interstitial H atom in the vicinity of the a-Al2O3/a-InGa3Zn2O8 interface (d = 3.0 Å from interface 2 into a-InGa3Zn2O8, bonding: 1 O (q = +1), 1 Ga + 1 In (q = -1)) was studied in DFT-HSE06 (remark: one site in one model; a metastable level; the glass itself may hold the carrier; not converged with the cell's size; this method missed its lab check; includes rebonding), where its E − E_V of amorphous InGa3Zn2O8 for the vertical 0 → -1 transition equals 1.58 eV, its reorganization energy in the final charge state, q = 0 → -1 equals 0.96 eV and its configuration-coordinate difference ΔQ between the 0 and -1 charge states equals 4.6 amu^½ Å.